Simulation summary

formula, method, remark, result
crystalline Mo3Mg on amorphous ZrO2 with 7 O/nm² between them, r2SCAN with HSE06 band edges, a learned potential made the glass; doubtful, Schottky barrier Φ_p 3.982 eV
film of a-Zn0.9Mg0.1O on gallium nitride, r2SCAN with hybrid band edges, a learned potential made the glass; this method failed a lab check: barrier for electrons, conduction band lineup (Zn0.9Mg0.1O measured from GaN) -0.449 eV
In0.1875Al0.1875Ga0.625Sb/Ga0.8125In0.1875Sb heterostructure grown on Ga0.8125In0.1875Sb(001), HSE06 + spin-orbit coupling, -, conduction band lineup (Ga0.8125In0.1875Sb measured from In0.1875Al0.1875Ga0.625Sb) -0.205 eV; valence band lineup (In0.1875Al0.1875Ga0.625Sb measured from Ga0.8125In0.1875Sb) -0.076 eV; theoretical bandgap of In0.1875Al0.1875Ga0.625Sb 0.653 eV; theoretical bandgap of Ga0.8125In0.1875Sb 0.372 eV
Cmcm Hf3AlN(001) on top of Cmcm V2B3(010), r2SCAN+rVV10, -, work of separation per unit area 4.86 J m-2; minimum interfacial distance 2.26 Å; V_CPD -0.21 eV
zirconium carbide/InAlAs2(110) Schottky junction, r2SCAN, -, interface energy per unit area 0.31 J m-2
crystalline WZrN2/a-HfO2 stack, r2SCAN, a learned potential made the glass, separated-electrode WF 4.136 eV; unrelaxed W_sep 1.544 J m-2
Pm-3m TiRu(111) on top of P-3m1 SrMg2Bi2(0001), r2SCAN+rVV10, -, minimum interfacial distance 2.55 Å; interface dipole Δ 0.92 eV
Pm-3n Mo3Ga(111) on P-6m2 InSe(0001), r2SCAN+rVV10, -, minimum interfacial distance 2.57 Å; interface dipole Δ -1.18 eV
F-43m zinc selenide (110) on top of P63/mmc boron nitride (0001), r2SCAN+rVV10, -, work of separation per unit area 0.24 J m-2; minimum interfacial distance 3.37 Å; interface dipole Δ 0.20 eV
Fm-3m lead sulfide (100) on top of F-43m boron phosphide (110), r2SCAN+rVV10, -, work of separation per unit area 0.59 J m-2; minimum interfacial distance 1.94 Å; interface dipole Δ -1.04 eV
film of P63/mmc lanthanum(0001) on P63/m silicon nitride (0001), r2SCAN+rVV10 with HSE06 band edges, this method failed a lab check: a barrier's change between two metals on one substrate, Schottky barrier Φ_n 3.51 eV; Schottky barrier Φ_p 2.28 eV
Nb3Co on amorphous ZrO2, r2SCAN, a learned potential made the glass, separated-electrode WF 3.916 eV; unrelaxed W_sep 3.284 J m-2
amorphous Hf0.7Sc0.3O1.85 on GaN, dielectric-dependent PBE0, a learned potential made the glass, theoretical insulator band gap 6.205 eV
film of Pm-3m VTc(100) on P4/nmm calcium hydride chloride (001), r2SCAN+rVV10 with HSE06 band edges, this method failed a lab check: a barrier's change between two metals on one substrate, Schottky barrier Φ_n 1.16 eV; Schottky barrier Φ_p 3.76 eV
Tl on GaN(10-10), r2SCAN with HSE06 band edges, this method failed its lab check, Schottky barrier Φ_n 1.09 eV; Schottky barrier Φ_p 2.06 eV
film of a-Dy2Ti2O7 on Ge7Sn, dielectric-dependent PBE0, a learned potential made the glass; this method failed its lab check; 4f levels left out, theoretical insulator band gap 5.119 eV